First-principles data

formula; case; functional; remark; result
amorphous SiO2 with 4.1 OH per nm²; "trimethylaluminium adsorbed on a full inhibitor layer of bis(dimethylamino)dimethylsilane (bound by SiMe2(NMe2)2 + H* → SiC4H12N* + C2H7N; 2.1 per nm²), 1.45 nm² cell, gas at 10 Pa"; transition-state theory on ωB97M-V//r²SCAN+rVV10; "not checked against measurements; one patch of a glass that a learned potential made; the slab has a lower form; with estimated vibrations"; log₁₀ of the equilibrium fractional surface coverage of the undissociated molecule at 250 °C, reactions excluded -2.2
amorphous HfO2 with 6.7×10¹⁴ OH/cm²; "H2O adsorbed on a full inhibitor layer of benzenethiol (bound by PhSH + OH* → C6H5S* + H2O; 4.2 per nm²), 1.19 nm² periodic slab, gas held at 10 Pa"; transition-state theory on rev-vdW-DF2//r²SCAN+rVV10; "r2SCAN+rVV10 missed its lab check on layers' densities and losses; one patch of a glass that a learned potential made"; log₁₀ of the equilibrium fractional surface coverage of the undissociated molecule at 250 °C, reactions excluded -3.5
clean W(110) surface; "HfCl4 adsorbed on a full inhibitor layer of tris(dimethylamino)(methyl)silane (bound by SiMe(NMe2)3 → SiC5H15N2* + C2H6N*; 1.3 per nm²), less one molecule per cell,, 1.48 nm² periodic slab, gas held at 10 Pa"; transition-state theory on r²SCAN+rVV10; "not checked against measurements; with estimated vibrations"; log₁₀ of the equilibrium fractional surface coverage of the undissociated molecule at 250 °C, reactions excluded 0.0
bare Mo(110); "TaCl5 adsorbed on a full inhibitor layer of aniline (bound by aniline → C6H6N* + ½ H2; 2.6 per nm²), less one molecule per cell,, 1.54 nm² cell, gas at 10 Pa"; transition-state theory on optB88-vdW//r²SCAN+rVV10; "not checked against measurements; with estimated vibrations"; log₁₀ of the equilibrium fractional surface coverage of the undissociated molecule at 400 °C, reactions excluded 0.0
amorphous Si3N4 with 4.3×10¹⁴ cm⁻² NH2 and 4.3×10¹⁴ cm⁻² NH; butylamine adsorbed, 1.16 nm² periodic slab, gas held at 10 Pa; transition-state theory on ωB97M-V//r²SCAN+rVV10; "not checked against measurements; one patch of a glass that a learned potential made; the slab has a lower form"; log₁₀ of the equilibrium fractional surface coverage of the undissociated molecule at 250 °C, reactions excluded -6.5
AlN(0001) with 0.75 ML NH2 and 0.25 ML NH3 on the surface Al atoms, after the reaction N-H* + MoCl5 → N-MoCl4* + HCl; H2 adsorbed, 1.00 nm² periodic slab, gas held at 10 Pa; transition-state theory on optB88-vdW//r²SCAN+rVV10; "not checked against measurements; the polar slab has an unscreened field; the precursor's own reaction is doubtful"; log₁₀ of the equilibrium fractional surface coverage of the undissociated molecule at 250 °C, reactions excluded -7.6
clean Cu(111) surface; "H2 adsorbed on a full inhibitor layer of ethanol (bound by EtOH → C2H5O* + ½ H2; 4.7 per nm²), 1.48 nm² periodic slab, gas held at 10 Pa"; transition-state theory on optB88-vdW//r²SCAN+rVV10; r2SCAN+rVV10 missed its lab check on layers' densities and losses; log₁₀ of the equilibrium fractional surface coverage of the undissociated molecule at 250 °C, reactions excluded -7.0
amorphous Al2O3 with 7.2×10¹⁴ OH/cm²; "Mo(CO)6 adsorbed on a full inhibitor layer of acetylacetone (enol) (bound by Hacac + OH* → C5H7O2* + H2O; 3.6 per nm²), less one molecule per cell,, 1.11 nm² periodic slab, gas held at 10 Pa"; transition-state theory on HSE06-D3(BJ)//r²SCAN+rVV10; "not checked against measurements; one patch of a glass that a learned potential made; the slab has a lower form; with estimated vibrations"; log₁₀ of the equilibrium fractional surface coverage of the undissociated molecule at 250 °C, reactions excluded -8.2
pristine TiN(100); "MoO2Cl2 adsorbed on a full inhibitor layer of 1,3-dimethylimidazol-2-ylidene (bound by IMe → C5H7N2* + ½ H2; 3.4 per nm²), less one molecule per cell,, 1.78 nm² periodic slab, gas held at 10 Pa"; transition-state theory on rev-vdW-DF2//r²SCAN+rVV10; "not checked against measurements; its electronic state is in doubt; with estimated vibrations"; log₁₀ of the equilibrium fractional surface coverage of the undissociated molecule at 400 °C, reactions excluded 0.0
amorphous Ta2O5 with 4.7×10¹⁴ OH/cm²; "tetrakis(dimethylamido)hafnium adsorbed on a full inhibitor layer of butanethiol (bound by BuSH + OH* → C4H9S* + H2O; 3.1 per nm²), 1.27 nm² periodic slab, gas held at 10 Pa"; transition-state theory on rev-vdW-DF2//r²SCAN+rVV10; "not checked against measurements; one patch of a glass that a learned potential made; the slab has a lower form; with estimated vibrations"; log₁₀ of the equilibrium fractional surface coverage of the undissociated molecule at 250 °C, reactions excluded -10.9
clean Ru(0001) surface; "(1-ethyl-1,4-cyclohexadiene)(ethylbenzene)ruthenium adsorbed on a full inhibitor layer of (dimethylamino)trimethylsilane (bound by SiMe3(NMe2) → SiC5H14N* + ½ H2; 1.9 per nm²), 1.57 nm² periodic slab, gas held at 10 Pa"; transition-state theory on r²SCAN+rVV10; "not checked against measurements; with estimated vibrations"; log₁₀ of the equilibrium fractional surface coverage of the undissociated molecule at 250 °C, reactions excluded -12.8
clean Co(0001) surface; Hf(NO3)4 adsorbed, 0.84 nm² periodic slab, gas held at 10 Pa; transition-state theory on optB88-vdW//r²SCAN+rVV10; "not checked against measurements; a lower, reacted state exists"; log₁₀ of the equilibrium fractional surface coverage of the undissociated molecule at 250 °C, reactions excluded 0.0
hydroxylated (-111) surface of monoclinic ZrO2, with 4.5 bridging OH groups per nm²; "MoO2Cl2 adsorbed on a full inhibitor layer of butanethiol (bound by BuSH + OH* → C4H9S* + H2O; 3.0 per nm²), less one molecule per cell,, 1.33 nm² periodic slab, gas held at 10 Pa"; transition-state theory on rev-vdW-DF2//r²SCAN+rVV10; "not checked against measurements; with estimated vibrations"; log₁₀ of the equilibrium fractional surface coverage of the undissociated molecule at 400 °C, reactions excluded -0.4
amorphous InGaZnO4 with 6.9 OH per nm²; "tricarbonyl(trimethylenemethane)ruthenium adsorbed on a full inhibitor layer of (dimethylamino)trimethylsilane (bound by SiMe3(NMe2) + H* → SiC3H9* + C2H7N; 3.4 per nm²), 1.16 nm² cell, gas at 10 Pa"; transition-state theory on r²SCAN+rVV10; "not checked against measurements; one patch of a glass that a learned potential made; the slab has a lower form; with estimated vibrations"; log₁₀ of the equilibrium fractional surface coverage of the undissociated molecule at 250 °C, reactions excluded -10.5
Si(100)-(2×1) with two Cl per dimer, one on each dimer atom; (tert-butyl)phosphine adsorbed, 1.18 nm² periodic slab, gas held at 10 Pa; transition-state theory on optB88-vdW//r²SCAN+rVV10; not checked against measurements; log₁₀ of the equilibrium fractional surface coverage of the undissociated molecule at 250 °C, reactions excluded -8.8
pristine Ge(100) with tilted dimers in a p(2×2) arrangement; SiH3Cl adsorbed, 1.28 nm² periodic slab, gas held at 10 Pa; transition-state theory on rev-vdW-DF2//r²SCAN+rVV10; this method missed its lab check on desorption; log₁₀ of the equilibrium fractional surface coverage of the undissociated molecule at 250 °C, reactions excluded -7.9
clean Pt(111) surface; "tetrakis(dimethylamido)hafnium adsorbed on a full inhibitor layer of trimethoxy(propyl)silane (bound by Si(nPr)(OMe)3 → SiC6H15O3* + ½ H2; 1.8 per nm²), less one molecule per cell,, 1.67 nm² periodic slab, gas held at 10 Pa"; transition-state theory on optB88-vdW//r²SCAN+rVV10; "not checked against measurements; with estimated vibrations"; log₁₀ of the equilibrium fractional surface coverage of the undissociated molecule at 250 °C, reactions excluded 0.0